| formula | space group | system | functional | remark | result |
|---|---|---|---|---|---|
| MgScCu | I4mm | - | DFT (r2SCAN) | - | resistivity at 300 K 17.2 μΩ cm |
| Fr2MoCuI6 | Fm-3m | - | BEEF-vdW | not the ground state; without LO-TO splitting | top optical phonon 147 cm⁻¹ |
| SeO2 | C2/c | - | AFQMC | - | cohesive energy 3.278 eV/atom |
| cesium magnesium silver sulfide (CsMgAgS2) | Cmme | +3% (010) biaxial strain | HISS+SOC | - | volume 29.1 Å³ per atom |